Computed values

Task: estimate the PBEsol result for Ti substituting for Ca (next to 12 Al, 3 Ba and 1 Ca) in BaCa3Al8 (P3m1) (1 in 9).
Answer: density of states within about 0.4 eV of the Fermi energy 0.532 states/eV per atom, DOS spin polarization near E<sub>F</sub> 0.07 %, total spin magnetic moment of the cell 0.690 μ_B and maximum local spin moment 0.603 μ_B

Q: What does BEEF-vdW give for TiW (#67)?
A: The density of states within about 0.2 eV of the Fermi energy is 1.372 states/eV per atom and the average Fermi velocity is 2.914 10⁵ m/s.

Task: estimate the PBEsol result for a neutral Pd vacancy (next to 3 Mg, 7 Pd and 2 Sb) in MgPd4Sb (C2/m) (36-atom cell, from the pure elements).
Answer: E<sub>f</sub> 0.8 eV

Q: What does r²SCAN give for a Rh<sub>Ir</sub> center in Ir<sub>4</sub>Cu<sub>3</sub>O<sub>12</sub> (#204) (1 in 8) (remark: doubtful)?
A: The density of states within about 0.4 eV of the Fermi energy is 0.581 states/eV per atom, the DOS spin polarization near E<sub>F</sub> is 6.71 %, the total spin magnetic moment of the cell is 6.546 μ_B and the maximum local spin moment is 0.376 μ_B.